DFT results

compound & symmetry & system & theory & result \\
\hline
BaCaMg4Sb4 & Cmme & 2 + 2 superlattice & r2SCAN meta-GGA & lowest photon energy hν with α ≥ 10 μm⁻¹ 1.884 eV; R at 589 nm 43.87 %; optical constant n at 589 nm 4.588; extinction coefficient at 589 nm 1.212; optical constant n at 193 nm 0.793; extinction coefficient at 193 nm 2.155 \\
orthorhombic ordered CaGa$_{2}$Sn$_{0.5}$Ge$_{0.5}$ & Cmmm & - & DFT-LDA & DOS near E$_{F}$ (about ±0.4 eV) 0.443 states/eV per atom \\
orthorhombic VWC$_{2}$ & Imm2 & - & PET-OMat-S (machine-learned potential) & heat of formation -0.22 eV per atom \\
LuOBr & - & sheet, two layers, parallel, Br over Lu & r²SCAN+D3(BJ) & electron affinity χ 3.20 eV \\